First-principles data

HSEsol gives Cs2NaZnF6 in Fm-3m (pressurized to 16 GPa) a calculated band gap of 0.00 eV.

GW (G0W0@r2SCAN) predicts that IrSF in P3m1 (at 6 GPa) has a calculated band gap of 2.09 eV.

GLLB-SC gives HfZr3Cl8 in R3m a calculated band gap of 1.56 eV.

HSE gives HfNi6Sb in P4/mmm a calculated band gap of 0.00 eV.

PBEsol+D3(BJ) predicts that In2Ga2S5Se in C2 (-4.5% strain along [100], no Poisson relaxation) has a calculated band gap of 0.26 eV.

GGA-PBEsol gives LuH2S2Cl in P21/m a calculated band gap of 2.01 eV.

DD-r2SCANH gives NaCaScF6 in P3 a calculated band gap of 12.15 eV.

DD-PBE0 gives Au2Sc2SeS3 in Cm a calculated band gap of 2.39 eV.

HISS predicts that Pd2PtSn in P4/mmm has a calculated band gap of 0.00 eV.

HISS+SOC gives MgZn3Se4 in P-43m (on the lattice of MgZn3S4) a calculated band gap of 3.66 eV.

TPSSh predicts that yttrium sesquiselenide in R-3m has a calculated band gap of 2.48 eV.

HSE predicts that Ag4I3Cl in Pm-3m has a calculated band gap of 1.17 eV.